{"formula": "Na2S", "case": "(111) film, about 11 Å thick", "xc": "BLYP", "electron affinity χ [eV]": 0.8}
{"formula": "(100)-oriented orthorhombic Ga2S2Se surface", "sg": "Imm2", "case": "slab thickness = 7.5 Å", "xc": "HSE06@PBE", "electron affinity χ [eV]": 3.6}
{"formula": "(100)-oriented tetragonal HfO4Si surface", "sg": "P-421m", "case": "slab thickness = 6.7 Å", "xc": "PBE", "electron affinity χ [eV]": 4.1}
{"formula": "rhombohedral GaTe", "sg": "R3m", "case": "two-dimensional structure, 1L nanosheet", "xc": "HSE06@PBE", "electron affinity χ [eV]": 3.5}